- cubic double perovskite strontium iron molybdate: time-dependent r²SCAN main peak of electron energy loss by TDDFT 30.5 eV
- Pd3AgS4 (Pm-3n, No. 223): r²SCAN+rVV10 (remark: the magnetic order is undecided) net magnetic moment 0.04 μB/atom
- spinel cadmium indate: a photodiode's simulation (drift-diffusion, with HSE06's gap and AMSET on r²SCAN's bands) photodiode bandwidth 11.61 GHz, bandwidth-efficiency product 11.61 GHz, saturation current density 594.2 A/cm², quantum efficiency at 355 nm 100 %
- Tm2Ni2In (P4/mbm): DFT-r2SCAN volume 18.9 Å³/atom
- CsCl-type AlSc: r²SCAN+rVV10 shear modulus 48 GPa, Young's modulus 121 GPa
- Er5Pt2Tl4 (Pbam), (041) surface: DFT-r2SCAN work function 3.60 eV
- Ga8Te (I4/mmm): r²SCAN, from the optical spectrum plasma energy of the free electrons 8.33 eV
- Tl2MgSnTe4 (I-42m): r²SCAN+rVV10 lattice thermal conductivity in its best direction at 300 K by the Boltzmann equation in r2SCAN 0.57 W/(m K)
- SnPd6Sb (P4/mmm, No. 123): DFT-r2SCAN net magnetic moment 0.00 μB/atom
- Zr9Mo4B (P63/mmc), (10-11) surface: DFT-r2SCAN surface energy 2.15 J/m2
- olivine-type Mg2SiSe4: G0W0 from r²SCAN (with r²SCAN's spin-orbit coupling added) calculated least direct gap by G0W0 with spin-orbit coupling 3.88 eV, calculated excess of the least direct gap over the band gap by G0W0 with spin-orbit coupling 0.00 eV
- Ca2InSbN4 (Pmn21), temperature: 300, grain: 20, mass of: Ca, mass: 24.3: Boltzmann equation in the hybrid HSE06, with Ca's mass set to 24.3 mean lattice thermal conductivity in grains of 20 nm at 300 K by the Boltzmann equation in HSE06, with one element's mass changed 5.47 W/(m K)
- Co3Al2B2 (Cmmm): DFT-r2SCAN share of the positive part of the expansion at 300 K that modes with a negative Grüneisen parameter cancel, by r2SCAN 0.00 %, mean linear thermal expansion at 300 K in the full quasi-harmonic approximation by r2SCAN 9.9 10⁻⁶/K, thermal stress on silicon for each kelvin (from the expansion by r2SCAN) 2.81 MPa/K
- Cs2TeO3 (cesium tellurite) (P321, No. 150): r²SCAN+rVV10 formation energy -1.67 eV/atom
- TcMo7 (Im-3m, No. 229): linear response in r²SCAN electron-phonon coupling λ 0.73
- KCu2VS4 (Ama2): DD-RSH-CAM with spin-orbit coupling calculated band gap 2.84 eV